Calculated properties

RhPdP (P4/nmm, tetragonal)
functional: derived from the RPA on a second structure type (on r2SCAN's orbitals)
abs(E_RPA − E_RPA(half-Heusler)): 86 meV per atom